First-principles data

NbMnCoRu (space group F4̄3m, no. 216) by r2SCAN -> nearest neighbours (Mn–Co) 2.64 Å, nearest neighbours (Mn–Ru) 2.64 Å, nearest neighbours (Nb–Co) 2.64 Å
FrCoBr3 (space group P63/mmc) by r2SCAN+U+rVV10 -> nearest neighbours (Co–Br) 2.61 Å, nearest neighbours (Fr–Br) 3.80 Å